First-principles data

Crystal	Symmetry	System	Theory	Remark	Result
CdMg2Se4Zn	I-42m, No. 121	-	LDA	-	me* 0.13 m_0
Au2SrZn2	P4/nmm, No. 129	in the SrAu2Al2 lattice	r2SCAN	-	density of states within about 0.2 eV of the Fermi energy 0.421 states/eV per atom
B20 chromium monosilicide	-	[110] axis strained uniaxially by -4.5%	MACE-MPA-0 (machine-learned potential)	-	E_strain 19.71 meV/atom; σ (uniaxial, tension positive) -10.54 GPa
Be2SSe4Zn3	I-4m2, No. 119	-	PET-MAD-S 1.6 (machine-learned potential)	-	V/N 19.8 A^3/atom
CoGa2Ta	Cmcm, No. 63	-	LDA	doubtful: it includes the strain energy of another functional's geometry	formation energy from the elements -0.29 eV atom⁻¹
RbCl2	I4/mmm	+1.5% biaxial strain in the (110) plane	r2SCAN+D3(BJ)	-	me* 1.46 m_0
orthorhombic antimony(III) selenide	-	shear strain of +1.5% between the [001] and [010] directions	rev-vdW-DF2	-	directionally averaged hole effective mass (harmonic mean) 0.440 m_0; E_strain 0.458 meV/atom; shear stress 0.347 GPa
CdMg3PbSeTe4	Cm, No. 8	-	GAM	-	shear modulus (VRH average) 8.05 GPa; VRH Young's modulus 22.14 GPa; Poisson's ratio (Voigt–Reuss–Hill average) 0.374; polycrystalline longitudinal sound velocity 3.030 km/s; vt (polycrystal) 1.359 km/s
Cu3IrPt2	Pmmm, No. 47	-	r2SCAN	-	density of states within about 0.2 eV of the Fermi energy 0.694 states/eV per atom; shear modulus (VRH average) 70.52 GPa; VRH Young's modulus 191.7 GPa; Poisson's ratio (Voigt–Reuss–Hill average) 0.359; polycrystalline longitudinal sound velocity 4.486 km/s; vt (polycrystal) 2.101 km/s
Ni5V	C2/m, No. 12	in the NbNi5 lattice	r2SCAN	-	nearest-neighbor distance averaged over all atoms 2.505 Å; mean distance between the vanadium site and the 12 closest atoms 2.531 Å
Lu3O14Ta2Y3	C2, No. 5	-	MACE-MPA-0 (machine-learned potential)	-	V/N 13.3 A^3/atom
AgBr5ClCs2Sn	I4mm, No. 107	-	PBEsol	-	lowest q = 0 optical phonon frequency ν_opt (minus sign if imaginary) 17.90 1/cm
AlAsGa6Sb6	R3m, No. 160	pressurized to 4 GPa	r2SCAN	-	volume change -6.053 %
CaN2Ti	I-42d, No. 122	-	MACE-MPA-0 (machine-learned potential)	doubtful: the cell is unstable against strain in DFT	shear modulus (VRH average) 30.79 GPa; VRH Young's modulus 83.37 GPa; elastic stiffness coefficient c11 206.3 GPa; elastic stiffness coefficient c12 79.34 GPa; elastic stiffness coefficient c13 94.20 GPa; elastic stiffness coefficient c33 80.89 GPa
Co8HfMg3	P3m1, No. 156	-	vdW-DF	-	calculated band gap 0.00 eV
AgF6Rb	R-3m, No. 166	-	optB88-vdW	-	V/N 16.2 A^3/atom
O3Ti	Cmcm, No. 63	-	GFN1-xTB (tight binding)	-	V/N 9.2 A^3/atom
BeCu2GeS4	I-4	-1.5% biaxial strain in the (001) plane	PBEsol	-	median of the optical transition energies 4.551 eV; E_strain 3.079 meV/atom; average in-plane stress (tensile positive) -1.881 GPa
SSiU	P4/nmm, No. 129	-	PBEsol	-	net magnetization 0.55 μB per atom
As3PPb2Zn2	C2, No. 5	-	r2SCAN	-	V/N 25.9 A^3/atom
FeSe6Sr2W	Fm-3m, No. 225	-	r2SCAN	-	density of states within about 0.2 eV of the Fermi energy 0.500 states/eV per atom; spin polarisation of the electronic states near the Fermi level -64.34 %; highest spin moment of any atom 3.562 μ_B
Hf3MnSc3SeTe	P-6, No. 174	ferromagnetic	WC	-	density of states within about 0.4 eV of the Fermi energy 0.962 states/eV per atom; spin polarisation of the electronic states near the Fermi level -0.21 %; highest spin moment of any atom 0.730 μ_B
BaO2 (barium peroxide)	I41/amd, No. 141	-	PBEsol	doubtful	nearest-neighbor distance averaged over all atoms 2.388 Å; c-axis lattice parameter 14.33 Å; shortest Ba–X distance (X any atom) 2.388 Å
LiMn2Rh3	P4/mmm	-	r2SCAN	-	V/N 13.2 A^3/atom